Task: estimate the PBE result for monoclinic LuYTa2O8 in C2.
Answer: mean bond length between the Lu site and its 8 nearest neighbours 2.351 Å